Calculated properties

YScZr$_{2}$As$_{4}$ (space group P2/m, monoclinic)
functional: r2SCAN meta-GGA
orbital-resolved DOS at E$_{F}$ for Y 4d (eV⁻¹ per Y atom): 0.34
orbital-resolved DOS at E$_{F}$ for Sc 3d (eV⁻¹ per Sc atom): 0.48
orbital-resolved DOS at E$_{F}$ for Zr 4d (eV⁻¹ per Zr atom): 1.01
orbital-resolved DOS at E$_{F}$ for As 4s (eV⁻¹ per As atom): 0.006
orbital-resolved DOS at E$_{F}$ for As 4p (eV⁻¹ per As atom): 0.12

Cs$_{2}$Te$_{2}$O$_{5}$ (space group Pbca, orthorhombic)
functional: r2SCAN meta-GGA
average atomic basin volume of cesium from Bader analysis: 34.2 Å^3
average atomic basin volume of tellurium from Bader analysis: 21.3 Å^3
average atomic basin volume of oxygen from Bader analysis: 17.5 Å^3